First-principles data

Lu2Ni8ZnAu (P-4m2, tetragonal)
functional: PET-OMat-S (machine-learned potential)
lowest optical phonon at the zone centre (negative if imaginary): 74.59 cm⁻¹